NbVW6 [P4/mmm] / r2SCAN meta-GGA / ε″ (interband, 3 eV) 20 / ε″ (interband, 5 eV) 22
FePt4ZnGa2 [P4/mmm] / r2SCAN meta-GGA / Fe-3d N(E_F) per eV per Fe atom 0.46 / Pt-5d N(E_F) per eV per Pt atom 0.19 / Zn-3d N(E_F) per eV per Zn atom 0.007 / Ga-4s N(E_F) per eV per Ga atom 0.047 / Ga-4p N(E_F) per eV per Ga atom 0.24
ZrF4 [P-1] / r2SCAN meta-GGA / shortest Zr–F bond length 2.03 Å
Au2AsP2 [C2/m] / HSE06 hybrid DFT / calculated smallest direct gap 0.51 eV / calculated energy gap including spin-orbit interaction 0.00 eV
AuAlSe2 [P21/m] / r2SCAN+rVV10 / ε″ (interband, 3 eV) 2.5 / ε″ (interband, 5 eV) 8.4
Mg7In4Sn [P-3m1] / r2SCAN meta-GGA / (ρλ)_max (worst transport axis) 18.9 ×10⁻¹⁶ Ω m²
Na3LuAt6 [C2] / r2SCAN+rVV10 / ΔE_f -1.24 eV/atom
BaPr2CuO5 [P4/mbm] / r2SCAN+U / mean Bader atomic volume of barium 23.4 Å3 / mean Bader atomic volume of praseodymium 16.2 Å3 / mean Bader atomic volume of copper 11.7 Å3 / mean Bader atomic volume of oxygen 13.4 Å3
SrRu4Sb12 [Im-3] / r2SCAN meta-GGA / ΔE_f -0.36 eV/atom
RbHg3Br7 [C2/m] / HSE06 hybrid DFT / calculated band gap 2.74 eV
LaYAlGe [Amm2] / r2SCAN meta-GGA / ε″ (interband, 3 eV) 15 / ε″ (interband, 5 eV) 8.9
Tm2Ni3B6 [Cmmm] / r2SCAN meta-GGA / mean Bader atomic volume of thulium 12.6 Å3 / mean Bader atomic volume of nickel 11.2 Å3 / mean Bader atomic volume of boron 8.8 Å3
PbGaCl3 [C2/m] / r2SCAN+rVV10 / V_zz(Pb) -2.13 ×10²¹ V/m² / electric field gradient asymmetry η at the lead nucleus 0.03 / V_zz(Ga) -2.25 ×10²¹ V/m² / electric field gradient asymmetry η at the gallium nucleus 0.66 / size of the Ga NMR quadrupolar coupling C_Q 9.30 MHz / highest Ga NQR frequency 4.98 MHz
Sr2Ag4Zn3In [P-4m2] / r2SCAN meta-GGA / CIE L* 92 / CIELAB a* -1 / CIELAB b* 5 / chroma (C*_ab) 5
Ba2Sr5Bi3P2 [I4/mmm] / r2SCAN+rVV10 / ε″ (interband, 3 eV) 11 / ε″ (interband, 5 eV) 4.0
CrZrSbO6 [P42nm] / r2SCAN+U / V_zz(Cr) 0.93 ×10²¹ V/m² / electric field gradient asymmetry η at the chromium nucleus 0.26 / size of the Cr NMR quadrupolar coupling C_Q 3.37 MHz / highest Cr NQR frequency 1.70 MHz / V_zz(Zr) 7.27 ×10²¹ V/m² / electric field gradient asymmetry η at the zirconium nucleus 0.49